formula  system  method  remark  result
SrTiO3 in the cubic Pm-3m structure with 12.5% of the Sr atoms replaced by La (2.1×10²¹ cm⁻³)  periodically doped with neutral impurities, r2SCAN cell parameters from before doping, excluding SOC  r²SCAN  not checked against measurements; forms that distort the whole host were lower  folding-corrected band slope dE/dk at the Fermi surface relative to the undoped band's 0.96; spectral weight retained by the unfolded band at EF 98 %; fraction of the band's weight on lanthanum at the Fermi surface 1.0 %; replaced-atom character of the undoped band at the Fermi surface 0.1 %
BN in the cubic F-43m structure with 1.56% of the B atoms replaced by Ge (1.3×10²¹ cm⁻³)  periodically doped with neutral impurities, r2SCAN cell parameters from before doping, excluding SOC  r²SCAN  not checked against measurements  folding-corrected band slope dE/dk at the Fermi surface relative to the undoped band's 0.99; spectral weight retained by the unfolded band at EF 97 %; fraction of the band's weight on germanium at the Fermi surface 6.4 %; replaced-atom character of the undoped band at the Fermi surface 0.9 %
Ce-doped Zn2SnO4 (P4122), 12.5% Ce_Sn, 1.5×10²¹ cm⁻³  periodically doped with neutral impurities, r2SCAN cell parameters from before doping, excluding SOC  LAK on r2SCAN geometries  not checked against measurements  conduction electron group velocity as a fraction of the undoped band's at the filling level for one electron per dopant atom, corrected for folding by the dopant superlattice 0.99; Bloch character of the unfolded conduction band at the filling level for one electron per dopant atom 84 %; Ce contribution to the conduction band at the energy reached by filling it with one electron per dopant 4.6 %; projection of the pristine host conduction band onto the atom the dopant replaces, at the Fermi energy assuming one electron per dopant 2.8 %
MgZnO2:Ce (space group Pmc2₁) with Ce substituting 6.25% of Mg, [Ce_Mg] = 1.3×10²¹ cm⁻³  ordered-alloy model without spin-orbit coupling, periodic arrangement of neutral dopant atoms, undoped bulk r2SCAN cell dimensions  TASK on r2SCAN geometries  not checked against measurements; the mass is rough, as the band is strongly mixed  folding-corrected band slope dE/dk at the Fermi surface relative to the undoped band's 0.87
Ti_Ga-doped α-Ga2O3 (R-3c) at 3.12% Ga-site occupancy (1.3×10^21 cm^-3)  neutral-dopant supercell, cell held at the pristine r2SCAN lattice, point symmetry 1 at the site, spin-orbit coupling omitted  r²SCAN  not checked against measurements; another form is close in energy, and other methods may prefer it; dopant states pin the Fermi level, so the carrier count is an estimate  conduction electron group velocity as a fraction of the undoped band's at the filling level for one electron per dopant atom, corrected for folding by the dopant superlattice 0.94; Bloch character of the unfolded conduction band at the filling level for one electron per dopant atom 86 %; Ti contribution to the conduction band at the energy reached by filling it with one electron per dopant 6.8 %; projection of the pristine host conduction band onto the atom the dopant replaces, at the Fermi energy assuming one electron per dopant 1.6 %
nitrogen-doped CdTe (F-43m) with a dopant concentration of 4.5×10²⁰ atoms/cm³ (3.12% of the tellurium replaced)  neutral dopants in a periodic supercell, lattice constants fixed at the undoped r2SCAN+rVV10 values, without SOC  r²SCAN  not checked against measurements  folding-corrected band slope dE/dk at the Fermi surface relative to the undoped band's 0.94; spectral weight retained by the unfolded band at EF 92 %; fraction of the band's weight on nitrogen at the Fermi surface 1.7 %; replaced-atom character of the undoped band at the Fermi surface 2.6 %
Mg-substituted InAlP2 (P-4m2, 12.5% of the Al sublattice, dopant concentration 1.4×10²¹ cm⁻³)  ordered-alloy model without spin-orbit coupling, periodic arrangement of neutral dopant atoms, undoped bulk r2SCAN cell dimensions  TASK on r2SCAN geometries  not checked against measurements  folding-corrected band slope dE/dk at the Fermi surface relative to the undoped band's 0.95; spectral weight retained by the unfolded band at EF 81 %; fraction of the band's weight on magnesium at the Fermi surface 0.8 %; replaced-atom character of the undoped band at the Fermi surface 0.7 %
2H-MoS2 (P63/mmc) with Ta on 3.12% of the Mo sites (5.8×10²⁰ cm⁻³)  bulk layered crystal, periodic array of neutral dopants, at the undoped r2SCAN+rVV10 lattice, no spin-orbit coupling  LAK on r2SCAN+rVV10 geometries  not checked against measurements  folding-corrected band slope dE/dk at the Fermi surface relative to the undoped band's 0.98; spectral weight retained by the unfolded band at EF 84 %; fraction of the band's weight on tantalum at the Fermi surface 4.1 %; replaced-atom character of the undoped band at the Fermi surface 2.1 %
crystalline germanium (Fd-3m) with 3.4×10²⁰ cm⁻³ of zinc impurities occupying 0.781% of the lattice sites  periodic dopants in the neutral charge state, undoped r2SCAN lattice vectors, spin-orbit effects omitted, bottom of the conduction band taken at L  r²SCAN  not checked against measurements; the mass is rough, as the band is strongly mixed  folding-corrected band slope dE/dk at the Fermi surface relative to the undoped band's 0.95
anatase-phase TiO2 (space group I41/amd) with 1.56% of the O atoms replaced by F (9.1×10²⁰ cm⁻³)  periodically doped with neutral impurities, r2SCAN cell parameters from before doping, excluding SOC  TASK on r2SCAN geometries  not checked against measurements  folding-corrected band slope dE/dk at the Fermi surface relative to the undoped band's 0.98; spectral weight retained by the unfolded band at EF 98 %; fraction of the band's weight on fluorine at the Fermi surface 0.0 %; replaced-atom character of the undoped band at the Fermi surface 0.0 %
heavily Be-doped 4H-SiC (P6_3mc) with 6.25% substitution on the C sublattice (3.0×10²¹ cm⁻³)  r2SCAN cell dimensions of the dopant-free crystal, periodic neutral dopants, k site 4-fold coordinated by Si, local point group 3m, spin-orbit effects excluded  TASK on r2SCAN geometries  not checked against measurements; another form is close in energy, and other methods may prefer it  ratio of doped to undoped valence-band velocity, folding-corrected, at the level for one hole per dopant 0.79; surviving spectral weight of the unfolded band (VB, at the energy for 1 hole/dopant) 61 %; fraction of valence-band states on Be at the Fermi energy set by one hole per dopant 0.5 %; original-atom share of the valence band before doping at the one-hole-per-dopant level 4.4 %
silicon-doped GaP (F-43m) with a dopant concentration of 7.7×10²⁰ atoms/cm³ (3.12% of the phosphorus replaced)  periodically doped with neutral impurities, r2SCAN cell parameters from before doping, excluding SOC  LAK on r2SCAN geometries  not checked against measurements  folding-corrected band slope dE/dk at the Fermi surface relative to the undoped band's 0.99; spectral weight retained by the unfolded band at EF 77 %; fraction of the band's weight on silicon at the Fermi surface 8.0 %; replaced-atom character of the undoped band at the Fermi surface 2.3 %
cubic SrTiO3 (Pm-3m) containing 6.2×10²⁰ cm⁻³ substitutional Ta on Ti sites (3.7% site fraction)  periodically doped with neutral impurities, r2SCAN cell parameters from before doping, excluding SOC  r²SCAN  not checked against measurements; forms that distort the whole host were lower  folding-corrected band slope dE/dk at the Fermi surface relative to the undoped band's 1.01; spectral weight retained by the unfolded band at EF 99 %; fraction of the band's weight on tantalum at the Fermi surface 1.9 %; replaced-atom character of the undoped band at the Fermi surface 3.6 %
SrTiO3 in the cubic Pm-3m structure with 6.25% of the Ti atoms replaced by Ge (1.0×10²¹ cm⁻³)  periodically doped with neutral impurities, r2SCAN cell parameters from before doping, excluding SOC  HSE06 on r2SCAN geometries  not checked against measurements  conduction electron group velocity as a fraction of the undoped band's at the filling level for one electron per dopant atom, corrected for folding by the dopant superlattice 0.97; Bloch character of the unfolded conduction band at the filling level for one electron per dopant atom 77 %; Ge contribution to the conduction band at the energy reached by filling it with one electron per dopant 0.1 %; projection of the pristine host conduction band onto the atom the dopant replaces, at the Fermi energy assuming one electron per dopant 6.1 %
gallium-doped ZnTe (F-43m) with a dopant concentration of 5.6×10²⁰ atoms/cm³ (3.12% of the zinc replaced)  neutral dopants in a periodic supercell, lattice constants fixed at the undoped r2SCAN+rVV10 values, without SOC  TASK on r2SCAN geometries  not checked against measurements  conduction electron group velocity as a fraction of the undoped band's at the filling level for one electron per dopant atom, corrected for folding by the dopant superlattice 0.96; Bloch character of the unfolded conduction band at the filling level for one electron per dopant atom 87 %; Ga contribution to the conduction band at the energy reached by filling it with one electron per dopant 1.0 %; projection of the pristine host conduction band onto the atom the dopant replaces, at the Fermi energy assuming one electron per dopant 1.7 %